Simulation summary

Within DFT-PBE, Pt3Sn2Zn3 (No. 25) is found to have a density of states within about 0.2 eV of the Fermi energy of 0.337 states/eV per atom.
Within optB86b-vdW, YScIn2N4 (Pmm2) (+0.8% uniaxial strain along [100]) is found to have an average volume per atom of 12.9 Å^3/atom.
BaNa2S2 (P-3m1) (on the lattice of BaAg2S2) was studied in PBE+D3(BJ) (remark: doubtful: the cell isn't fully relaxed), where its direction-averaged hole mass mh (harmonic mean) equals 0.819 m_e.
Within DFT-PBEsol, K2La2O7Sr3 (No. 71) (ε_[100] = -1.2%, uniaxial) is found to have a total energy per atom referenced to zero strain of 1.082 meV/atom and a σ (uniaxial, tension positive) of -1.476 GPa.
Within MS2, CaCd2O4Sr (No. 123) is found to have a computed band-gap energy of 0.00 eV.
Within DFT-r2SCAN, matlockite-type BaBrF (No. 129) is found to have an E_form of -3.52 eV/atom.
AlGeMn3 (No. 221) (P = 10 GPa) was studied in DFT-PBE, where its density of states within about 0.2 eV of the Fermi energy equals 0.756 states/eV per atom, its near-EF spin polarization equals -46.55 % and its highest spin moment of any atom equals 2.811 μB.
TiVGe4 (F222) was studied in DFT (LDA) (remark: doubtful: it includes the strain energy of another functional's geometry), where its E_form equals -0.37 eV/atom.
Within AM05, zinc-blende GeSi (No. 216) (remark: doubtful: it includes the strain energy of another functional's geometry) is found to have an energy difference ΔE with respect to the Cm phase of 4.26 meV/atom.
Within DFT-PBEsol, Ba4Ta2O9 (P63/m) (-1.2% biaxial strain in the (0001) plane) is found to have a total energy per atom referenced to zero strain of 2.375 meV/atom and an avg. in-plane stress (+ = tension) of -1.841 GPa.
NiRb2Te2 (No. 71) (ε = +2% along [010], all other strain components zero) was studied in DFT-PBE, where its mean nearest-neighbour distance equals 3.019 Å, its distance from rubidium to the closest atom in its first coordination shell equals 3.699 Å and its longest Rb bond length in the first coordination shell equals 4.750 Å.
Within DFT-PBE, Al3GaO8Zn2 (No. 8) (remark: doubtful) is found to have a direction-averaged hole mass mh (harmonic mean) of 1.853 m_e.